Simulation summary

Ga$_{2}$FeTe$_{4}$ [No. 111], -1.2% uniaxial strain parallel to [001] | HSE06 (remark: not the ground state) | calculated band gap 0.90 eV
Ti$_{4}$BN$_{3}$ [No. 166] | PBEsol | calculated band gap 0.00 eV